DFT results

B2GP-PLYP-D3(BJ)//ωB97X-D3(BJ) run on gaseous TiCl2(OH)⁻, triplet, anion of: dichloro(hydroxo)titanium (remark: the singlet is spin-contaminated, so the true gap may differ much; a structure keeps a stray imaginary mode) finished: electronic energy of the singlet state with respect to the triplet state = 0.27 eV
ωB97X-D3(BJ) run on gaseous ZnH(NEtMe)⁻, doublet, anion of: (ethylmethylamido)hydridozinc (remark: the ion is at best metastable) finished: Zn–H distance (center to ligand) = 1.619 Å, Zn–N distance = 1.927 Å, θ_H-Zn-N = 130 °